According to r2SCAN shifted to the HSE06 gap, rhombohedral RbPd$_2$O$_3$ (R$\bar{3}$m, #166) has a computed onset above band gap of 0.28 eV, an onset of direct absorption at 10 per μm of 2.76 eV, a direct absorption at 589 nm of 0.00 per μm and an efficiency of an ideal solar cell 0.5 μm thick by direct absorption of 12.3 %.
At the DFT-r2SCAN level, triclinic Eu$_2$CuGe$_4$O$_{12}$ (P$\bar{1}$, #2) shows a nearest neighbours (Ge–O) of 1.73 Å, a nearest neighbours (Cu–O) of 1.94 Å and a nearest neighbours (Eu–O) of 2.30 Å.
According to DFT-r2SCAN, rhombohedral Er$_2$Rh$_3$Si (R$\bar{3}$m, #166) has an elastic constant (C11) of 275 GPa, an elastic constant (C12) of 83.9 GPa, an elastic constant (C13) of 108 GPa, an elastic constant (C33) of 296 GPa, an elastic constant (C44) of 34.7 GPa and an elastic constant (C14) of 3.9 GPa.
At the r2SCAN+U level, orthorhombic MnVF$_5$·2H$_2$O (Imma, #74) shows an elastic constant (C44) of 29.8 GPa, an elastic constant (C55) of 26.7 GPa and an elastic constant (C66) of 31.5 GPa.
At the DFT-r2SCAN level, triclinic Zn$_3$Sn (P$\bar{1}$, #2) shows a states at the Fermi level per eV per atom of its element (Zn 3d) of 0.007, a states at the Fermi level per eV per atom of its element (Sn 5s) of 0.048 and a states at the Fermi level per eV per atom of its element (Sn 5p) of 0.38.
According to DFT-r2SCAN, orthorhombic VAu$_5$ (Cmmm, #65) (remark: metallic, and in good metals electrons carry most of the heat) has a bulk over shear modulus of 4.45, a longitudinal sound speed of 3.39 km/s, a transverse sound speed of 1.41 km/s, a mean sound speed of 1.59 km/s, a Debye temperature of 184 K and a minimum lattice thermal conductivity of 0.52 W/(m K).
At the r2SCAN+U level, rhombohedral Fr$_2$KMo$_3$F$_{12}$ (R$\bar{3}$m, #166) shows a mean Bader basin volume (Fr) of 44.0 Å³, a mean Bader basin volume (K) of 19.9 Å³, a mean Bader basin volume (Mo) of 13.0 Å³ and a mean Bader basin volume (F) of 16.5 Å³.
At the r2SCAN shifted to the HSE06 gap level, monoclinic LiSb(BO$_3$)$_2$ (P2$_1$/c, #14) shows a refractive index at long wavelengths of 1.73, an electronic permittivity of 2.99, a refractive index at 589 nm of 1.75, a birefringence at long wavelengths of 0.073, a birefringence at 589 nm of 0.077 and a Abbe number of 57.
According to DFT-r2SCAN, YPt4GaAl2 (R-3m) has a field gradient Vzz (Y) of -0.52 ×10²¹ V/m², a field gradient's asymmetry (Y) of 0.00, a field gradient Vzz (Ga) of 0.05 ×10²¹ V/m², a field gradient's asymmetry (Ga) of 0.00, a quadrupole coupling size (Ga) of 0.203 MHz and a highest NQR line (Ga) of 0.102 MHz.
At the DFT-r2SCAN level, tetragonal Pd$_2$PtAg$_9$ (P4/mmm, #123) shows a states at Fermi level with spin-orbit coupling of 0.30 per eV per atom.
At the DFT-r2SCAN level, cubic SrCa$_3$Au (Pm$\bar{3}$m, #221) shows a states at Fermi level with spin-orbit coupling of 0.61 per eV per atom.
According to DFT-HSE06, tetragonal RbCuMnS$_2$ (I$\bar{4}$m2, #119) has a computed least direct gap of 3.09 eV.
At the DFT-r2SCAN level, NiB (P212121) shows an interband ε2 (3 eV) of 11 and an interband ε2 (5 eV) of 7.6.
At the DFT-r2SCAN level, tetragonal Mg$_2$Rh$_4$SnGe (P4/mmm, #123) shows an electrons per atom (filled shells, Rh 4d) of 8.6, a band centre from the Fermi level (filled shells, Rh 4d) of -3.05 eV, an electrons per atom (filled shells, Sn 5s) of 1.3, a band centre from the Fermi level (filled shells, Sn 5s) of -9.18 eV, an electrons per atom (filled shells, Sn 5p) of 2.9 and a band centre from the Fermi level (filled shells, Sn 5p) of -4.67 eV.
At the r2SCAN+rVV10 level, orthorhombic Y$_2$Te (Pnma, #62) shows an energy of formation of -1.1 eV per atom.
According to DFT-r2SCAN, tetragonal CaFeRuAs$_2$ (I$\bar{4}$m2, #119) has a quadrupole coupling size (As) of 22.6 MHz and a highest NQR line (As) of 12.7 MHz.
According to DFT-r2SCAN, monoclinic AgFe$_2$S$_3$ (P2$_1$/c, #14) has a bulk modulus of 51 GPa.
According to DFT-r2SCAN, monoclinic Ta$_8$W$_2$Ru (C2/m, #12) has a resistivity times mean free path along worst axis of 11.5 ×10⁻¹⁶ Ω m².
At the r2SCAN+U+rVV10 level, monoclinic InCrF$_3$ (C2/m, #12) shows an elastic constant (C11) of 45.0 GPa, an elastic constant (C12) of 13.8 GPa, an elastic constant (C13) of 16.6 GPa, an elastic constant (C22) of 115 GPa, an elastic constant (C23) of 21.5 GPa and an elastic constant (C33) of 37.5 GPa.
At the r2SCAN+U level, rhombohedral KLi$_2$NpBr$_6$ (R3, #146) shows an other spins edge below the valence band top of 1.30 eV and an other spins edge above the conduction band bottom of 0.80 eV.
According to DFT-r2SCAN, double perovskite barium erbium niobate has a volume of 15 Å³ per atom.
According to DFT-r2SCAN, monoclinic Zn$_2$GeSiN$_4$ (P2$_1$, #4) has a mean Bader charge (Zn) of 1.14 e, a mean Bader charge (Ge) of 2.11 e, a mean Bader charge (Si) of 3.17 e and a mean Bader charge (N) of -1.89 e.
At the r2SCAN+rVV10 level, NaPb2LaSe4 (P2/m) shows an energy of formation of -1.3 eV per atom.
According to r2SCAN+rVV10, orthorhombic Na$_3$Ba$_2$SrAs$_2$P (Amm2, #38) has a volume of 28 Å³ per atom.
At the DFT-r2SCAN level, orthorhombic VMo$_{11}$ (Immm, #71) shows a states at the Fermi level of 0.50 per eV per atom.
At the r2SCAN shifted to the HSE06 gap level, monoclinic TlAgMoO$_4$ (P2$_1$/m, #11) shows a refractive index at 589 nm (along b) of 2.09, a refractive index at 589 nm (at 3° from c) of 2.12 and a refractive index at 589 nm (nearly perpendicular to the bc plane) of 2.21.
According to DFT-r2SCAN, orthorhombic Sc$_2$Pt$_3$Cu$_3$ (Pmmm, #47) has a reflectance (450 nm) of 54 %, a reflectance (550 nm) of 56 %, a reflectance (633 nm) of 57 % and a reflectance (650 nm) of 57 %.
At the DFT-r2SCAN level, hexagonal CsTiAt$_3$ (P6$_3$/mmc, #194) shows a mean spins with what they induce (Ti) of 1.86 μB.
According to r2SCAN+U, monoclinic LiFe$_4$CrO$_8$ (C2/m, #12) has a site moments (Cr) of 2.36 μB.
According to DFT-r2SCAN, hexagonal erbium(III) hydride has an interband onset of 2.10 eV, a sunlight absorbed by an opaque piece of 77 %, a daylight through a 10 nm film of 74 %, a width of hyperbolic range of 0.00 eV and a mean interband ε2 from 800 to 2500 nm of 0.00.
According to DFT-r2SCAN, monoclinic Cs$_2$K$_2$PuO$_6$ (C2/m, #12) has an electrons per atom (filled shells, Cs 5p) of 5.9, a band centre from the valence band top (filled shells, Cs 5p) of -7.35 eV, an electrons per atom (filled shells, K 3p) of 6.0, a band centre from the valence band top (filled shells, K 3p) of -11.93 eV, an electrons per atom (filled shells, Pu 6d) of 1.7 and a band centre from the valence band top (filled shells, Pu 6d) of -2.80 eV.
At the DFT-r2SCAN level, orthorhombic Ba$_2$Si (dibarium silicide) (Pnma, #62) shows a gap slope with pressure of -43.6 meV/GPa, a computed gap slope with log volume of 1.05 eV, a computed least direct gap slope with log volume of 1.05 eV and a hydrostatic bulk modulus of 24.0 GPa.